Simulation summary

1. acetic acid attack in water that cleaves the In–P bond of an In(OH)₂(H₂O)-PH₂ cluster used to model InP, 1 M etchant, 3 more waters treated explicitly, bond from the metal to the incoming group forms first: r²SCAN-D4/SMD//B3LYP-D4 (remark: this method missed its lab check; includes the metal's uptake of water; the metal may hold too few waters) Gibbs energy of the reactant complex relative to the separated reactants (25 °C) -24.2 kJ/mol, Gibbs energy of the first transition state relative to the separated reactants (2 In-O bonds form, 25 °C) 26.1 kJ/mol, Gibbs energy of the first intermediate relative to the separated reactants (with the bond whole and a new group other than water on the metal, 25 °C) -53.3 kJ/mol, Gibbs energy of the second transition state relative to the separated reactants (3 H transfers, 25 °C) 32.2 kJ/mol, Gibbs energy of the second intermediate relative to the separated reactants (with the bond whole and a new group other than water on the metal, 25 °C) -16.1 kJ/mol, Gibbs energy of the third transition state relative to the separated reactants (In-O breaks, 25 °C) -2.4 kJ/mol
2. breaking of the Si-Ge bond in a cluster model of SiGe, SiH(GeH₃)(OH)-GeH₃, on reaction with OH⁻ in the aqueous phase, associative attack at 1 molar etchant, with 3 more water molecules included explicitly: ωB97M-V/SMD//B3LYP-D4 (remark: this method missed its lab check) Gibbs energy of the reactant complex relative to the separated reactants (25 °C) -14.5 kJ/mol, Gibbs energy of the first transition state relative to the separated reactants (Si-O forms and H transfer, 25 °C) 37.3 kJ/mol, Gibbs energy of the first intermediate relative to the separated reactants (adduct, 25 °C) 0.3 kJ/mol, Gibbs energy of the second transition state relative to the separated reactants (Si-Ge breaks, 25 °C) 5.8 kJ/mol, Gibbs energy of the second intermediate relative to the separated reactants (with the bond broken and a new group on the center, 25 °C) -31.1 kJ/mol, Gibbs energy of the third transition state relative to the separated reactants (H transfer, 25 °C) -14.3 kJ/mol
3. H₃PO₄-induced splitting of Si(OSiH₃)₂(OH)-OSiH₃ (SiO₂ model cluster) at its Si–O bond with H₃O⁺ as co-reactant under aqueous conditions, associative mechanism, 3 additional explicit waters, preformed etchant complex at 1 mol/L: PBE0-D3(BJ)/SMD//B3LYP-D4 (remark: this method missed its lab check) Gibbs energy of the reactant complex relative to the separated reactants (25 °C) 21.1 kJ/mol, Gibbs energy of the first transition state relative to the separated reactants (Si-O forms, 25 °C) 55.8 kJ/mol, Gibbs energy of the first intermediate relative to the separated reactants (adduct, 25 °C) 46.9 kJ/mol, Gibbs energy of the second transition state relative to the separated reactants (H transfer, 25 °C) 68.6 kJ/mol, Gibbs energy of the second intermediate relative to the separated reactants (adduct, 25 °C) 66.1 kJ/mol, Gibbs energy of the third intermediate relative to the separated reactants (adduct, 25 °C) 63.8 kJ/mol
4. reaction Si(OH)₃-OAl(OH)₂(H₂O) + HF₂⁻ (aqueous Si–O cleavage, Al silicate cluster model), associative attack at 1 molar etchant, with 3 more water molecules included explicitly: LC-ωPBE-D3(BJ)/SMD//B3LYP-D4 (remark: this method missed its lab check; includes the metal's uptake of water; the metal may hold too few waters; forms with a further bridge, which can be much lower, were left out) Gibbs energy of the reactant complex relative to the separated reactants (25 °C) -13.8 kJ/mol, Gibbs energy of the first transition state relative to the separated reactants (Si-F forms and H transfer, 25 °C) 39.5 kJ/mol, Gibbs energy of the first intermediate relative to the separated reactants (adduct, 25 °C) 28.9 kJ/mol, Gibbs energy of the second transition state relative to the separated reactants (3 H transfers, 25 °C) 36.2 kJ/mol, Gibbs energy of the second intermediate relative to the separated reactants (adduct, 25 °C) 8.7 kJ/mol, Gibbs energy of the third transition state relative to the separated reactants (Si-O breaks, 25 °C) 23.2 kJ/mol